compound	space group	method	magnetic moment [μB per atom]
antifluorite dirubidium telluride	Fm-3m	HSEsol	0.00
monoclinic Cu2Ta4O11	C2/c	hybrid DFT (HSE06)	0.00
orthorhombic BaLu2O4	Cmcm	PBE0	0.00
orthorhombic Cu3SiS4	Pmn21	DFT (r2SCAN)	0.00